Calculated properties

| crystal | symmetry | case | functional | remark | result |
|---|---|---|---|---|---|
| magnesium orthosilicate | I-42d | nitrogen dopant on an oxygen site (NO), 1 in 24 | v2-sregTM | - | total spin magnetic moment of the cell 1.014 μB; highest spin moment of any atom 0.545 μB |
| KCuS | Pnma | Pb substituting for Cu, 1 in 8 | r2SCAN | - | total spin magnetic moment of the cell 1 μB; highest spin moment of any atom 0.185 μB |
| Fr4AuBr3 | Cmmm | neutral gold vacancy defect (VAu), 32-atom cell | r2SCAN | - | total spin magnetic moment of the cell 1 μB; highest spin moment of any atom 0.023 μB |
| CuSiO3 | Pmma | Ti substituting for Si, 12.5% Ti | r2SCAN+D3(BJ) | not the ground state | total spin magnetic moment of the cell 8 μB; highest spin moment of any atom 0.721 μB |
| CdI2-type tin diselenide | - | vanadium dopant on a tin site, 11.1% V | r2SCAN+rVV10 | doubtful: the moment doesn't fit the electron count, so bands are partly filled on this k-mesh | total spin magnetic moment of the cell 1.153 μB; highest spin moment of any atom 1.546 μB |
| MgVO3 | Cmcm | bismuth dopant on a magnesium site (Bi_{Mg}), 1 in 6 | PBEsol | doubtful: the cell isn't fully relaxed | total spin magnetic moment of the cell 7 μB; highest spin moment of any atom 0.854 μB |
| AgBiW2O8 | C2/m | neutral H interstitial, 24-atom cell | r2SCAN+D3(BJ) | - | total spin magnetic moment of the cell 1 μB |
| W3MoS2Se6 | Cm | neutral sulfur antisite on the tungsten site (SW) (next to 6 Se), 24-atom cell | rVV10 | doubtful | total spin magnetic moment of the cell 0.131 μB; highest spin moment of any atom 0.050 μB |
| Sc3IrO6 | R-3 | neutral iridium vacancy defect (VIr) (site 1 of 2), 40-atom cell | r2SCAN | doubtful: two programs disagree under PBEsol | total spin magnetic moment of the cell 3 μB |
| Ba2LaTaO6 | R-3 | Ce substituting for Ba, 12.5% Ce | PBEsol | doubtful: the moment doesn't fit the electron count, so bands are partly filled on this k-mesh | total spin magnetic moment of the cell 1.896 μB; highest spin moment of any atom 1.072 μB |
| GeS2 | I-42d | Au substituting for Ge, 1 in 10 | r2SCAN | - | total spin magnetic moment of the cell 0.999 μB; highest spin moment of any atom 0.117 μB |
| BaFeTeO6 | P312 | neutral tellurium interstitial (Te_{i}), 27-atom cell | PBEsol | - | total spin magnetic moment of the cell 6 μB; highest spin moment of any atom 1.394 μB |
| chalcopyrite AgGaS2 | I-42d | Pt substituting for Ga, 1 in 8 | PBEsol | doubtful: the moment doesn't fit the electron count, so bands are partly filled on this k-mesh | total spin magnetic moment of the cell 1.214 μB; highest spin moment of any atom 0.401 μB |
| AgCd2AlTe4 | I-42m | cobalt dopant on an aluminum site (CoAl), 1 in 4 | r2SCAN | - | total spin magnetic moment of the cell 2 μB; highest spin moment of any atom 2.209 μB |
| L12 CrPt3 | Pm-3m | Sb substituting for Cr, 1 in 8 | HSEsol | doubtful | total spin magnetic moment of the cell 23.68 μB |
| 2H-molybdenum ditelluride | - | copper dopant on a molybdenum site (CuMo), 1 in 8 | rVV10 | doubtful | total spin magnetic moment of the cell 0.333 μB; highest spin moment of any atom 0.056 μB |
| lanthanum indate | P6_3/mmc | strontium dopant on a lanthanum site (SrLa), 1 in 6 | r2SCAN | - | total spin magnetic moment of the cell 1 μB; highest spin moment of any atom 0.083 μB |
| Ag4HgGe2S7 | Cc | platinum dopant on a silver site (PtAg) (site 4 of 4), 1 in 8 | r2SCAN+D3(BJ)-ATM | - | total spin magnetic moment of the cell 1 μB; highest spin moment of any atom 0.443 μB |
| Ta2CrSe4Te2 | P3m1 | chlorine dopant on a selenium site (ClSe) (site 4 of 4), 6.25% Cl | r2SCAN+rVV10 | doubtful: the cells may be in different spin or electronic states, so their differences needn't come from the stated change | total spin magnetic moment of the cell 10.57 μB |
| Ba3FeN3 | P63/m | P substituting for N, 1 in 12 | HSE12s | - | total spin magnetic moment of the cell 0.106 μB; highest spin moment of any atom 2.487 μB |
| Na2SO3 | P-3 | F substituting for O, 1 in 18 | mTASK | - | total spin magnetic moment of the cell 1.004 μB; highest spin moment of any atom 0.391 μB |
| lithium manganese(III) oxide | Fddd | neutral lithium antisite on the manganese site (LiMn), 32-atom cell | SOGGA | - | total spin magnetic moment of the cell 4.002 μB; highest spin moment of any atom 3.474 μB |
| CsLiMgS2 | I-4m2 | neutral lithium vacancy defect (VLi), 25-atom cell | r2SCAN | - | total spin magnetic moment of the cell 1 μB; highest spin moment of any atom 0.150 μB |
| H2MnAsO5 | C2/c | neutral lithium at an interstitial site (Li_{i}), 36-atom cell | vdW-DF2 | not the ground state | total spin magnetic moment of the cell 17 μB; highest spin moment of any atom 3.995 μB |